DFT results

With r2SCAN+U, we obtain for Ca2V3O8 (P63) an elastic constant C11 of 186 GPa, an elastic constant C12 of 122 GPa, an elastic constant C13 of 83.1 GPa, an elastic constant C33 of 175 GPa and an elastic constant C44 of 17.2 GPa.

Calculations on Ba3Zn4Ga2 (C2/m) with r2SCAN meta-GGA yield an elastic constant C44 of 11.7 GPa, an elastic constant C55 of 10.2 GPa, an elastic constant C66 of 9.2 GPa, an elastic constant C15 of -3.6 GPa, an elastic constant C25 of 1.8 GPa and an elastic constant C35 of -0.1 GPa.

Calculations on TaI2Cl2 (Immm) with r2SCAN+rVV10 yield an elastic constant C11 of 78.8 GPa, an elastic constant C12 of 4.5 GPa, an elastic constant C13 of 12.3 GPa, an elastic constant C22 of 28.8 GPa, an elastic constant C23 of 10.7 GPa and an elastic constant C33 of 21.6 GPa.

With r2SCAN meta-GGA, we obtain for Ca4RhGa (C2/c) an elastic constant C11 of 69.9 GPa, an elastic constant C12 of 12.7 GPa, an elastic constant C13 of 14.7 GPa, an elastic constant C22 of 60.2 GPa, an elastic constant C23 of 20.2 GPa and an elastic constant C33 of 64.1 GPa.

With r2SCAN meta-GGA, we obtain for La5ON4 (Immm) an elastic constant C44 of 67.5 GPa, an elastic constant C55 of 70.8 GPa and an elastic constant C66 of 68.9 GPa.

With r2SCAN meta-GGA, we obtain for ZrAuAl (F-43m) an elastic constant C11 of 193 GPa, an elastic constant C12 of 94.7 GPa and an elastic constant C44 of 68.6 GPa.

Calculations on Sr3Ni2Sb4 (C2/m) with r2SCAN+rVV10 yield an elastic constant C44 of 32.1 GPa, an elastic constant C55 of 33.6 GPa, an elastic constant C66 of 25.2 GPa, an elastic constant C15 of -11.4 GPa, an elastic constant C25 of -8.7 GPa and an elastic constant C35 of -12.2 GPa.

Calculations on MgHfNb2N4 (P2/m) with r2SCAN meta-GGA yield an elastic constant C11 of 469 GPa, an elastic constant C12 of 143 GPa, an elastic constant C13 of 203 GPa, an elastic constant C22 of 480 GPa, an elastic constant C23 of 174 GPa and an elastic constant C33 of 439 GPa.

Calculations on LiAlGe (F-43m) with r2SCAN meta-GGA yield an elastic constant C11 of 133 GPa, an elastic constant C12 of 27.2 GPa and an elastic constant C44 of 62.9 GPa.

With r2SCAN meta-GGA, we obtain for HfTi2Pd2 (I4/mmm) an elastic constant C11 of 185 GPa, an elastic constant C12 of 109 GPa, an elastic constant C13 of 138 GPa, an elastic constant C33 of 216 GPa, an elastic constant C44 of 71.9 GPa and an elastic constant C66 of 50.9 GPa.

With r2SCAN+rVV10, we obtain for Sn2PO4 (C2) (remark: elastically unstable) an elastic constant C44 of -3.6 GPa, an elastic constant C55 of 31.4 GPa, an elastic constant C66 of 20.7 GPa, an elastic constant C15 of 6.6 GPa, an elastic constant C25 of -1.5 GPa and an elastic constant C35 of -15.9 GPa.

With r2SCAN meta-GGA, we obtain for YCr2B6 (Immm) an elastic constant C44 of 212 GPa, an elastic constant C55 of 207 GPa and an elastic constant C66 of 207 GPa.